Formula & Symmetry & Case & Functional & Remark & Result \\
\hline
Ni2B & Fddd & - & r2SCAN meta-GGA & - & net moment 0.00 μB/atom \\
antiperovskite Mn3IrN & Pm-3m & - & r2SCAN meta-GGA & - & lead of the lowest order, collinear or not, over parallel spins 265 meV per magnetic atom \\
TaCu$_2$LiSe$_4$ & P$\bar{4}$2m & - & vdW-DF-cx & - & net moment 0.00 μB/atom \\
Pt$_2$EuCa & Cmcm & - & r2SCAN meta-GGA & - & volume 23.6 Å³/atom \\
GdCs$_3$I$_6$ & R$\bar{3}$m & - & GGA-PBE & - & volume 74.4 Å³/atom \\
Lu$_2$O$_5$S & Cc & - & r2SCAN meta-GGA & - & volume 12.2 Å³/atom \\
PtY$_2$Ge$_3$ & P6/mmm & - & r2SCAN+rVV10 & - & energy of formation -0.97 eV/atom \\
CuP2 & P21/c & - & r2SCAN meta-GGA & - & net moment 0.00 μB/atom \\
KZnCrO3 & R3m & start: HSE06 & G0W0 from HSE06 & - & band gap by G0W0 from HSE06 4.18 eV; least direct gap within one spin by G0W0 from HSE06 4.37 eV; splitting of the conduction edge between the spins by G0W0 from HSE06 0.03 eV; splitting of the valence edge between the spins by G0W0 from HSE06 0.19 eV \\
Sc$_2$LuHoO$_6$ & Amm2 & - & optB86b-vdW & 4f moments left out & net moment 0.00 μB/atom \\
Li2MgTiO4 & Pc & - & r2SCAN meta-GGA & - & energy of formation -2.85 eV/atom \\
InRb$_3$H$_6$ & P2$_1$/c & - & r2SCAN meta-GGA & - & density 3.24 g/cm³; energy above competing phases 46 meV/atom; cohesive energy 2.02 eV/atom \\